{"compound": "non-crystalline In–Ga–Zn oxide with [In]:[Ga]:[Zn] = 1:1:2", "system": "O atom (neighbours Zn at 1.83 Å (which has 3 O), Ga at 1.86 Å (4 O), Ga at 1.91 Å (4 O); 3.4 Å from the defect) at an O vacancy (charge +2; the missing O was bonded to 2 In and 2 Zn; nearest metals Zn at 1.8 Å, In at 2.3 Å, In at 2.3 Å, Zn at 2.8 Å and Ga at 3.3 Å)", "method": "LAK ΔSCF on r2SCAN geometries", "remark": "not checked against measurements; a learned potential made the glass; without the cell's charged background, about 0.2 eV higher per unit of positive charge", "O 1s BE shift vs. mean O BE of the defect-free film [eV]": 0.60}
{"compound": "HfO2/SiO2 on a (001)-oriented silicon substrate", "system": "added O atom (bonded to 2 Si at 1.62 Å with an angle of 162°; 3.5 Å into the Si from the Si/SiO2 interface at the channel's upper face) at interstitial O (charge 0; 3.5 Å into the Si from the Si/SiO2 interface at the channel's upper face) in a stack", "method": "PBEsol ΔSCF on HSE06 geometries", "remark": "atoms' shifts narrowly missed their lab check; one small model of the interface; includes this model's interface dipole", "O 1s XPS chemical shift from the mean line inside the amorphous SiO2 on the top face of the channel in the defect-free stack [eV]": -1.40, "initial-state effect on the O 1s core-level shift relative to the mean O 1s line of pristine amorphous SiO2 on the channel's upper face [eV]": -0.18, "ΔE_FS(O 1s) relative to the mean line in defect-free amorphous SiO2 on the channel's upper face [eV]": -1.22}
{"compound": "amorphous In2O3", "system": "O atom (of a hydroxyl; neighbours In at 2.20 Å (which has 5 O), In at 2.27 Å (4 O), In at 2.27 Å (6 O); H at 1.028 Å; 1.03 Å from the defect) at interstitial H (charge -1; as a hydroxyl; nearest metals In at 2.5 Å, In at 2.6 Å, In at 2.8 Å, In at 2.9 Å and In at 3.3 Å)", "method": "LAK ΔSCF on r2SCAN geometries", "remark": "a learned potential made the glass; it may ionize in a larger cell; metals trap two of the electrons, and in HSE06 such forms are almost never as stable as charge +1; without the cell's charged background, about 0.2 eV higher per unit of positive charge", "O 1s BE shift vs. mean O BE of the defect-free film [eV]": 0.91}
{"compound": "unfunctionalized (0001) face of hexagonal La2O3", "system": "surface O atom (bonded to 4 La; 1.0 Å below the adsorbate-free surface's top heavy atom) beside reacted acetylacetone (enol) (split into C5H7O2 (on La) and H (on O)), surface concentration Γ = 0.83 nm⁻²", "method": "r2SCAN ΔSCF on r2SCAN+rVV10 geometries", "remark": "its lab check passed, but had no case like this; the substrate's O line converged slowly; other products may be lower; a little less sure, as it converged slowly", "XPS chemical shift of O 1s from the substrate component [eV]": -0.14, "final-state term of ΔE_B(O 1s) relative to the substrate peak [eV]": 0.13}
{"compound": "Co(0001) (clean surface)", "system": "O atom (in C11H10Co2O5; bonded to C, and to Co of the surface; one of 3 alike) of the adsorbed product of the step CCTBA → CO* + C11H10Co2O5* (CCTBA dissociates at its Co-C bond), surface concentration Γ = 1.19 nm⁻²", "method": "PBEsol ΔSCF on r2SCAN+rVV10 geometries", "remark": "not checked against measurements; the product may have lower forms", "ΔE_B(O 1s) + Φ(adsorbate-free surface), relative to gaseous Co2(CO)6(HC≡CtBu), O bonded to C [eV]": -3.29}
{"compound": "a-ZrO2/a-Al2O3 stack", "system": "O atom (bonded to 4 Zr at 2.18 to 2.44 Å; 4.6 Å from the defect's centre; 5.4 Å into the amorphous ZrO2 from the other interface) at an O vacancy (charge +1; spin moment 1 μB; 5.6 Å into the amorphous ZrO2 from the interface) in a stack", "method": "PBEsol ΔSCF on HSE06 geometries", "remark": "atoms' shifts narrowly missed their lab check; one small model of the interface; the mean of any spin-split line; includes a wider rearrangement of the stack", "O 1s CLS vs. mean BE inside defect-free a-ZrO2 [eV]": 0.00}
{"compound": "amorphous Ga2O3", "system": "O atom (neighbours Ga at 1.79 Å (which has 4 O), Ga at 1.88 Å (5 O), Ga at 1.99 Å (5 O); 1.44 Å from the defect) at an O vacancy (charge +2; the missing O was bonded to 3 Ga; nearest metals Ga at 1.6 Å, Ga at 2.1 Å, Ga at 2.2 Å, Ga at 3.1 Å and Ga at 3.3 Å)", "method": "r2SCAN ΔSCF", "remark": "not checked against measurements; a learned potential made the glass; includes a lasting rearrangement of the glass; without the cell's charged background, about 0.2 eV higher per unit of positive charge", "O 1s BE shift vs. mean O BE of the defect-free film [eV]": 0.25}
{"compound": "non-crystalline In–Ga–Zn oxide with [In]:[Ga]:[Zn] = 3:2:1", "system": "O atom (of a hydroxyl; neighbours Ga at 2.05 Å (which has 5 O), In at 2.25 Å (3 O), In at 2.28 Å (6 O); H at 1.021 Å; 1.02 Å from the defect) at interstitial H (charge -1; as a hydroxyl; nearest metals Ga at 2.3 Å, Ga at 2.5 Å, In at 2.6 Å, In at 3.1 Å and In at 3.2 Å)", "method": "HSE06 ΔSCF on r2SCAN geometries", "remark": "a learned potential made the glass; metals trap two of the electrons, and in HSE06 such forms are almost never as stable as charge +1; includes a lasting rearrangement of the glass; without the cell's charged background, about 0.2 eV higher per unit of positive charge", "O 1s BE shift vs. mean O BE of the defect-free film [eV]": 0.53}